Compound	System	Theory	Remark	Result
wurtzite GaN with Ca on 4.17% of the cation sites and Hf on 4.17% of the cation sites	stress-free, one quasi-random Ga44Ca2Hf2N48 cell, single domain	r2SCAN meta-GGA	not checked against measurements	elastic constant C11 327 GPa; elastic constant C12 132 GPa; elastic constant C13 103 GPa; elastic constant C33 340 GPa; elastic constant C44 88 GPa
cation-codoped polar orthorhombic ZrO2 containing Ba (6.25% of cation sites) and W (6.25% of cation sites)	0 GPa, Zr28Ba2W2O64 quasirandom supercell, single configuration, single domain, 1-axis on the long axis, 3-axis on the polarization vector as defined from cubic fluorite	r2SCAN+rVV10	not checked against measurements	elastic constant C11 248 GPa; elastic constant C22 308 GPa; elastic constant C33 312 GPa; elastic constant C23 119 GPa; elastic constant C13 75 GPa; elastic constant C12 99 GPa
strontium-doped HfO2 in the polar Pca2_1 phase, Sr on 3.12% of cation sites with compensating V_O on 1.56% of O sites	Hf31SrO63 SQS (one configuration), (001) film, in-plane strain -2% biaxial, single domain, long axis labelled 1, polarization axis labelled 3 with its sense taken from the fluorite parent	r2SCAN meta-GGA	not checked against measurements	elastic constant C11 443 GPa; elastic constant C22 396 GPa; elastic constant C33 418 GPa; elastic constant C23 145 GPa; elastic constant C13 137 GPa; elastic constant C12 189 GPa
wurtzite AlN with 8.33% Mg and 8.33% Si on the cation sublattice	(0001) film, biaxial strain ε = 0%, one Al40Mg4Si4N48 quasirandom cell, no domain walls	r2SCAN meta-GGA	not checked against measurements	elastic constant C11 390 GPa; elastic constant C12 133 GPa; elastic constant C13 104 GPa; elastic constant C33 362 GPa; elastic constant C44 118 GPa
polar orthorhombic ZrO2 whose cation sites are 12.5% Gd and 6.25% Ge, with 3.12% of the O sites vacant to compensate	0 GPa, Zr26Gd4Ge2O62 quasirandom supercell, single configuration, single domain, 1-axis on the long axis, 3-axis on the polarization vector as defined from cubic fluorite	HSE06 hybrid DFT	not checked against measurements; the polar phase is strongly distorted	elastic constant C11 272 GPa; elastic constant C22 361 GPa; elastic constant C33 348 GPa; elastic constant C23 113 GPa; elastic constant C13 85 GPa; elastic constant C12 105 GPa
Sc-substituted wurtzite GaN (45.8% cation-site substitution)	single-domain, fully relaxed Ga26Sc22N48 supercell, one special quasi-random structure	DFT-LDA	not checked against measurements	elastic constant C11 274 GPa; elastic constant C12 152 GPa; elastic constant C13 135 GPa; elastic constant C33 174 GPa; elastic constant C44 76 GPa
cation-codoped polar orthorhombic ZrO2 containing La (6.25% of cation sites) and Nb (6.25% of cation sites)	Zr28La2Nb2O64 SQS (one configuration), (001) film, in-plane strain +2% biaxial, single domain, long axis labelled 1, polarization axis labelled 3 with its sense taken from the fluorite parent	r2SCAN+rVV10	not checked against measurements	elastic constant C11 177 GPa; elastic constant C22 330 GPa; elastic constant C33 322 GPa; elastic constant C23 101 GPa; elastic constant C13 48 GPa; elastic constant C12 45 GPa
wurtzite Al0.83Sc0.17N with Gd on 16.7% of the cation sites	stress-free, one quasi-random Al32Sc8Gd8N48 cell, single domain	DFT-LDA	not checked against measurements	elastic constant C11 269 GPa; elastic constant C12 146 GPa; elastic constant C13 129 GPa; elastic constant C33 218 GPa; elastic constant C44 82 GPa
polar o-phase of ZrO2 (Pca2₁)	(001) film, +2% biaxial strain, single domain, axis 1 = long axis, axis 3 ∥ P (fluorite reference)	GGA-PBEsol	not checked against measurements	elastic constant C11 256 GPa; elastic constant C22 351 GPa; elastic constant C33 332 GPa; elastic constant C23 107 GPa; elastic constant C13 74 GPa; elastic constant C12 80 GPa
polar o-phase of HfO2 (Pca2₁)	(111) film, -1% biaxial strain, single domain, axis 1 = long axis, axis 3 ∥ P (fluorite reference)	r2SCAN+rVV10	not checked against measurements	elastic constant C11 442 GPa; elastic constant C22 428 GPa; elastic constant C33 411 GPa; elastic constant C23 141 GPa; elastic constant C13 134 GPa; elastic constant C12 176 GPa
wurtzite AlN with Ca on 8.33% of the cation sites and Zr on 8.33% of the cation sites	(0001) film at -3% biaxial strain, one quasi-random Al40Ca4Zr4N48 cell, single domain	DFT-LDA	not checked against measurements	elastic constant C11 352 GPa; elastic constant C12 170 GPa; elastic constant C13 129 GPa; elastic constant C33 351 GPa; elastic constant C44 76 GPa
aluminum-doped ZrO2 in the polar Pca2_1 phase, Al on 6.25% of cation sites with compensating V_O on 1.56% of O sites	Zr30Al2O63 SQS (one configuration), (001) film, in-plane strain +1% biaxial, single domain, long axis labelled 1, polarization axis labelled 3 with its sense taken from the fluorite parent	GGA-PBEsol	not checked against measurements	elastic constant C11 272 GPa; elastic constant C22 353 GPa; elastic constant C33 361 GPa; elastic constant C23 122 GPa; elastic constant C13 91 GPa; elastic constant C12 100 GPa
polar orthorhombic (Pca21) HfO2 with Sc on 12.5% of the cation sites and compensating vacancies on 3.12% of the O sites	(001) film at +2% biaxial strain, one quasi-random Hf28Sc4O62 cell, single domain, axis 1 the long one and 3 along the polarization as counted from fluorite	GGA-PBEsol	not checked against measurements	elastic constant C11 257 GPa; elastic constant C22 343 GPa; elastic constant C33 339 GPa; elastic constant C23 104 GPa; elastic constant C13 76 GPa; elastic constant C12 78 GPa
La-substituted wurtzite GaN (4.17% cation-site substitution)	single-domain, fully relaxed Ga46La2N48 supercell, one special quasi-random structure	r2SCAN+rVV10	not checked against measurements	elastic constant C11 333 GPa; elastic constant C12 134 GPa; elastic constant C13 102 GPa; elastic constant C33 368 GPa; elastic constant C44 87 GPa
wurtzite AlN with 16.7% Zn and 16.7% Ti on the cation sublattice	(0001) film, biaxial strain ε = -2%, one Al32Zn8Ti8N48 quasirandom cell, no domain walls	r2SCAN meta-GGA	not checked against measurements	elastic constant C11 366 GPa; elastic constant C12 163 GPa; elastic constant C13 125 GPa; elastic constant C33 353 GPa; elastic constant C44 88 GPa
polar orthorhombic (Pca21) ZrO2 with N on 1.56% of the anion sites and F on 1.56% of the anion sites	σ = 0, Zr32O62NF simulation cell, monodomain, direction 1 = longest axis, direction 3 = +P defined from the fluorite structure	DFT-LDA	not checked against measurements	elastic constant C11 404 GPa; elastic constant C22 394 GPa; elastic constant C33 380 GPa; elastic constant C23 136 GPa; elastic constant C13 129 GPa; elastic constant C12 166 GPa
wurtzite GaN with 4.17% Mg and 4.17% Ge on the cation sublattice	single-domain, fully relaxed Ga44Mg2Ge2N48 supercell, one special quasi-random structure	GGA-PBEsol	not checked against measurements	elastic constant C11 336 GPa; elastic constant C12 126 GPa; elastic constant C13 92 GPa; elastic constant C33 370 GPa; elastic constant C44 89 GPa
erbium-doped Hf0.5Zr0.5O2 in the polar Pca2_1 phase, Er on 6.25% of cation sites with compensating V_O on 1.56% of O sites	Hf15Zr15Er2O63 SQS (one configuration), (111) film, in-plane strain -2% biaxial, single domain, long axis labelled 1, polarization axis labelled 3 with its sense taken from the fluorite parent	r2SCAN+rVV10	not checked against measurements	elastic constant C11 416 GPa; elastic constant C22 402 GPa; elastic constant C33 390 GPa; elastic constant C23 138 GPa; elastic constant C13 142 GPa; elastic constant C12 180 GPa
barium-doped Hf0.5Zr0.5O2 in the polar Pca2_1 phase, Ba on 3.12% of cation sites with compensating V_O on 1.56% of O sites	Zr16Hf15BaO63 SQS (one configuration), (111) film, in-plane strain +1% biaxial, single domain, long axis labelled 1, polarization axis labelled 3 with its sense taken from the fluorite parent	DFT-LDA	not checked against measurements	elastic constant C11 370 GPa; elastic constant C22 363 GPa; elastic constant C33 362 GPa; elastic constant C23 120 GPa; elastic constant C13 115 GPa; elastic constant C12 142 GPa
wurtzite GaN with 16.7% Be and 16.7% Ti on the cation sublattice	single-domain, fully relaxed Ga32Be8Ti8N48 supercell, one special quasi-random structure	r2SCAN+rVV10	not checked against measurements	elastic constant C11 330 GPa; elastic constant C12 135 GPa; elastic constant C13 113 GPa; elastic constant C33 317 GPa; elastic constant C44 90 GPa
europium-doped HfO2 in the polar Pca2_1 phase, Eu on 6.25% of cation sites with compensating V_O on 1.56% of O sites	0 GPa, Hf30Eu2O63 quasirandom supercell, single configuration, single domain, 1-axis on the long axis, 3-axis on the polarization vector as defined from cubic fluorite	DFT-LDA	not checked against measurements	elastic constant C11 402 GPa; elastic constant C22 393 GPa; elastic constant C33 383 GPa; elastic constant C23 134 GPa; elastic constant C13 132 GPa; elastic constant C12 164 GPa
polar orthorhombic (Pca21) Hf0.5Zr0.5O2 with Al on 6.25% of the cation sites and compensating vacancies on 1.56% of the O sites	(111) film at 0% biaxial strain, one quasi-random Hf15Zr15Al2O63 cell, single domain, axis 1 the long one and 3 along the polarization as counted from fluorite	DFT-LDA	not checked against measurements	elastic constant C11 362 GPa; elastic constant C22 401 GPa; elastic constant C33 400 GPa; elastic constant C23 140 GPa; elastic constant C13 119 GPa; elastic constant C12 148 GPa
gallium-doped Hf0.5Zr0.5O2 in the polar Pca2_1 phase, Ga on 6.25% of cation sites with compensating V_O on 1.56% of O sites	0 GPa, Hf15Zr15Ga2O63 quasirandom supercell, single configuration, single domain, 1-axis on the long axis, 3-axis on the polarization vector as defined from cubic fluorite	r2SCAN meta-GGA	not checked against measurements	elastic constant C11 314 GPa; elastic constant C22 387 GPa; elastic constant C33 395 GPa; elastic constant C23 130 GPa; elastic constant C13 95 GPa; elastic constant C12 122 GPa
polar orthorhombic (Pca21) HfO2 with Al on 6.25% of the cation sites and compensating vacancies on 1.56% of the O sites	stress-free, one quasi-random Hf30Al2O63 cell, single domain, axis 1 the long one and 3 along the polarization as counted from fluorite	HSE06 hybrid DFT	not checked against measurements	elastic constant C11 313 GPa; elastic constant C22 402 GPa; elastic constant C33 410 GPa; elastic constant C23 132 GPa; elastic constant C13 88 GPa; elastic constant C12 120 GPa
samarium-doped ZrO2 in the polar Pca2_1 phase, Sm on 18.8% of cation sites with compensating V_O on 4.69% of O sites	0 GPa, Zr26Sm6O61 quasirandom supercell, single configuration, single domain, 1-axis on the long axis, 3-axis on the polarization vector as defined from cubic fluorite	r2SCAN meta-GGA	not checked against measurements; the polar phase is strongly distorted	elastic constant C11 291 GPa; elastic constant C22 361 GPa; elastic constant C33 358 GPa; elastic constant C23 127 GPa; elastic constant C13 90 GPa; elastic constant C12 114 GPa
hexagonal wurtzite Al0.75Sc0.25N with 8.33% anion-site As doping	single-domain, fully relaxed Al36Sc12N44As4 supercell, one special quasi-random structure	DFT-LDA	not checked against measurements	elastic constant C11 301 GPa; elastic constant C12 151 GPa; elastic constant C13 115 GPa; elastic constant C33 229 GPa; elastic constant C44 91 GPa
indium-doped wurtzite AlN, 25% of cation sites, column-ordered along the c direction	fully relaxed Al36In12N48 supercell, single-domain	HSE06 hybrid DFT	not checked against measurements	elastic constant C11 347 GPa; elastic constant C12 134 GPa; elastic constant C13 105 GPa; elastic constant C33 346 GPa; elastic constant C44 99 GPa
Sc-substituted wurtzite GaN (33.3% cation-site substitution)	(0001) film, biaxial strain ε = 0%, one Ga32Sc16N48 quasirandom cell, no domain walls	DFT-LDA	not checked against measurements	elastic constant C11 289 GPa; elastic constant C12 148 GPa; elastic constant C13 131 GPa; elastic constant C33 232 GPa; elastic constant C44 76 GPa
calcium-doped ZrO2 in the polar Pca2_1 phase, Ca on 3.12% of cation sites with compensating V_O on 1.56% of O sites	Zr31CaO63 SQS (one configuration), (111) film, in-plane strain -3% biaxial, single domain, long axis labelled 1, polarization axis labelled 3 with its sense taken from the fluorite parent	DFT-LDA	not checked against measurements	elastic constant C11 426 GPa; elastic constant C22 390 GPa; elastic constant C33 348 GPa; elastic constant C23 127 GPa; elastic constant C13 162 GPa; elastic constant C12 198 GPa
Lu-substituted wurtzite AlN (33.3% cation-site substitution)	(0001) film, biaxial strain ε = +2%, one Al32Lu16N48 quasirandom cell, no domain walls	DFT-LDA	not checked against measurements	elastic constant C11 268 GPa; elastic constant C12 133 GPa; elastic constant C13 129 GPa; elastic constant C33 184 GPa; elastic constant C44 101 GPa
wurtzite AlN with 12.5% Zn and 12.5% Hf on the cation sublattice	single-domain, fully relaxed Al36Zn6Hf6N48 supercell, one special quasi-random structure	r2SCAN meta-GGA	not checked against measurements	elastic constant C11 341 GPa; elastic constant C12 143 GPa; elastic constant C13 120 GPa; elastic constant C33 274 GPa; elastic constant C44 103 GPa
magnesium-doped HfO2 in the polar Pca2_1 phase, Mg on 3.12% of cation sites with compensating V_O on 1.56% of O sites	Hf31MgO63 SQS (one configuration), (111) film, in-plane strain 0% biaxial, single domain, long axis labelled 1, polarization axis labelled 3 with its sense taken from the fluorite parent	r2SCAN meta-GGA	not checked against measurements	elastic constant C11 365 GPa; elastic constant C22 401 GPa; elastic constant C33 403 GPa; elastic constant C23 129 GPa; elastic constant C13 106 GPa; elastic constant C12 137 GPa